With RPBE//rev-vdW-DF2, we obtain for the elementary step CH$_{2}$NH$_{2}$* + * → CHNH$_{2}$* + H* on NbSi$_{2}$(10-12) with Si termination (remark: not checked against measurements; the surface itself rearranges) a reaction energy at infinite separation of the adsorbed species of 0.40 eV.
With optB88-vdW//rev-vdW-DF2, we obtain for the reaction CO* → C* + O* on Si-terminated C54-TiSi2(111) precovered with 13.2 Si per nm² (slab cell with a surface area of 1.36 nm²) (remark: not checked against measurements; the surface itself rearranges; the search may have missed a lower arrangement of the layer) a reaction energy at infinite separation of the adsorbed species of -1.41 eV.